Calculated properties

Ba2SeTe in P4/mmm, neutral Ba vacancy (next to 4 Se and 2 Te), 32-atom cell by optB86b-vdW (remark: doubtful: the moment doesn't fit the electron count, so bands are partly filled on this k-mesh) => net spin magnetisation per cell 1.748 Bohr magnetons, max. atomic spin moment ms 0.143 Bohr magnetons
AlN in F-43m, Hf substituting for Al, 3.7% Hf by r²SCAN+D3(BJ) (remark: doubtful) => net spin magnetisation per cell 0.333 Bohr magnetons, max. atomic spin moment ms 0.020 Bohr magnetons
rock-salt ZnO in Fm-3m, Nb substituting for Zn, 1 in 16 by vdW-DF-cx (remark: doubtful: the moment doesn't fit the electron count, so bands are partly filled on this k-mesh) => net spin magnetisation per cell 2.037 Bohr magnetons, max. atomic spin moment ms 1.473 Bohr magnetons
CuAl2O4 spinel, boron substitutional on aluminum (BAl), 1 in 16 by DFT-HSE06 => net spin magnetisation per cell 8 Bohr magnetons, max. atomic spin moment ms 0.798 Bohr magnetons
UV2O6 in P-31m, neutral interstitial krypton (Kr(i)), 27-atom cell by DFT-PBEsol => net spin magnetisation per cell 10 Bohr magnetons, max. atomic spin moment ms 1.244 Bohr magnetons
Ba2CaSnSe4 in P2/m, As substituting for Se (next to 3 Ba, 1 Ca and 2 Sn), 1 in 16 by DFT-r2SCAN => net spin magnetisation per cell 1 Bohr magnetons, max. atomic spin moment ms 0.185 Bohr magnetons
V4O9Br in Cm, close pair by DFT-PBEsol => net spin magnetisation per cell 2 Bohr magnetons, max. atomic spin moment ms 0.358 Bohr magnetons
AgRhF4 in P21/c, Pd substituting for Rh, 1 in 4 by DFT-r2SCAN => net spin magnetisation per cell 1 Bohr magnetons, max. atomic spin moment ms 0.759 Bohr magnetons
BaHAt in P4/nmm, neutral Ba interstitial, 24-atom cell by MS1 => net spin magnetisation per cell 1.999 Bohr magnetons, max. atomic spin moment ms 0.117 Bohr magnetons
Mg5ZnO6 in P-3m1, indium substitutional on zinc (InZn), 1 in 4 by DFT-HSE06 (remark: doubtful) => net spin magnetisation per cell 0.500 Bohr magnetons, max. atomic spin moment ms 0.155 Bohr magnetons
CsAuI4O12 in C2, neutral I vacancy (site 2 of 2), 36-atom cell by DFT (LDA) => net spin magnetisation per cell 1 Bohr magnetons, max. atomic spin moment ms 0.324 Bohr magnetons
Ba2OsInO6 in Fm-3m, neutral In vacancy, 40-atom cell by DFT-PBEsol (remark: not the ground state; doubtful) => net spin magnetisation per cell 3 Bohr magnetons, max. atomic spin moment ms 1.268 Bohr magnetons